DFT results

crystal & symmetry & method & small-sphere absorption in water over the 400–700 nm range [μm²/μm³] & small-sphere absorption in water over the 700–1350 nm range [μm²/μm³] \\
\hline
MgZrIr2 & P4/mmm & r²SCAN & 16 & 4.3 \\